Within r²SCAN+rVV10, Ba2Pd6BiTe in C2/m is found to have a mean Bader charge (Ba) of 1.35 e, a mean Bader charge (Pd) of -0.42 e, a mean Bader charge (Bi) of 0.01 e and a mean Bader charge (Te) of -0.17 e.
Within r²SCAN+U+rVV10, Cs3VCl7 in P4/mbm is found to have a site moments (V) of 0.97 μB.
MgPd4Pt2 in C2/m was studied in r2SCAN meta-GGA, where its elastic constant (C11) equals 274 GPa, its elastic constant (C12) equals 164 GPa, its elastic constant (C13) equals 118 GPa, its elastic constant (C22) equals 235 GPa, its elastic constant (C23) equals 154 GPa and its elastic constant (C33) equals 264 GPa.
Within r²SCAN+rVV10, Sr2AgPbCl8 in P-1 is found to have an energy above hull of 53 meV/atom, a cohesive energy of 3.64 eV/atom, a density of 3.93 g/cm³ and a formation energy with spin-orbit coupling of -1.895 eV/atom.
RhPtBi6 in C2/m was studied in r²SCAN+rVV10, where its electrons per atom (filled shells, Rh 4d) equals 8.4, its band centre from the Fermi level (filled shells, Rh 4d) equals -2.78 eV, its electrons per atom (filled shells, Pt 5d) equals 9.0, its band centre from the Fermi level (filled shells, Pt 5d) equals -3.91 eV, its electrons per atom (filled shells, Bi 6s) equals 1.8 and its band centre from the Fermi level (filled shells, Bi 6s) equals -11.23 eV.
Within r²SCAN+rVV10, Y6TeSe5 in C2/m is found to have an absorption of a small sphere in water (400 to 700 nm) of 46 μm²/μm³ and an absorption of a small sphere in water (700 to 1350 nm) of 6.3 μm²/μm³.
Sc6SbS4 in Cmcm was studied in r2SCAN meta-GGA, where its electrons per atom (filled shells, Sc 3d) equals 2.0, its band centre from the Fermi level (filled shells, Sc 3d) equals -2.87 eV, its electrons per atom (filled shells, Sb 5s) equals 1.6, its band centre from the Fermi level (filled shells, Sb 5s) equals -10.22 eV, its electrons per atom (filled shells, Sb 5p) equals 4.0 and its band centre from the Fermi level (filled shells, Sb 5p) equals -3.38 eV.
Within r2SCAN meta-GGA, Sc5Ga3 in C2/m is found to have a volume of 20.9 Å³/atom.
Within r²SCAN+rVV10, K2SnBi2 in C2/m is found to have a volume of 36.7 Å³/atom.
Y6Sc2Al in P42/mnm was studied in r2SCAN meta-GGA, where its log moment slope with log volume equals 0.50 and its hydrostatic bulk modulus equals 44.6 GPa.
Ce7TcBr12 in R-3 was studied in r²SCAN+U, where its states at the Fermi level per eV per atom of its element (Ce 5d) equals 0.47, its states at the Fermi level per eV per atom of its element (Ce 4f) equals 0.59, its states at the Fermi level per eV per atom of its element (Tc 4d) equals 0.028 and its states at the Fermi level per eV per atom of its element (Br 4p) equals 0.027.
Within r²SCAN+rVV10, HgNpCl5 in P-1 is found to have an electron effective mass of 16.00 m_e.
Within r²SCAN+rVV10 shifted to the HSE06 gap, Ag2HgSiTeSe3 in Cm is found to have a refractive index at long wavelengths of 2.96, an electronic permittivity of 8.76, a refractive index at 589 nm of 3.27, a birefringence at long wavelengths of 0.074, a birefringence at 589 nm of 0.406 and an onset of direct absorption at 1 per μm of 0.98 eV.
Within r2SCAN meta-GGA, Ti2NbMo in C2/m is found to have a computed band gap of 0.00 eV.
Zr2Ni2InSb in I-42d was studied in r²SCAN shifted to the HSE06 gap, where its refractive index at long wavelengths equals 4.65, its electronic permittivity equals 21.6, its refractive index at 589 nm equals 4.46, its birefringence at long wavelengths equals 0.021, its birefringence at 589 nm equals 0.103 and its onset of direct absorption at 1 per μm equals 0.65 eV.
Eu2P3O10 in Cm was studied in r2SCAN meta-GGA, where its elastic constant (C46) equals -7.5 GPa.